Calculations on a near-interface Si dangling bond with three O neighbours in SiO2 on the polar 4H-SiC surfaces (4.6 Å into the amorphous SiO2 from interface 1, the Si face, (0001), of 4H-SiC against SiO2, total charge 0, reaction: Si-Cl + H2O → Si-OH + HCl) with HSE06 hybrid DFT (remark: one path at one site in one model; the bonds that change differ from those named; an end point may not be fully relaxed; the path dips below its end; the products have a lower arrangement; not checked against measurements) yield an E_final − [E(isolated neutral passivated site) + E(H2O, gas)] of 0.06 eV.